Computed values

Calculations on a sheet of In2Sb2Se3Te3 (Cm) (2 layers) with PBE+D3 yield an ionisation energy of 5.4 eV.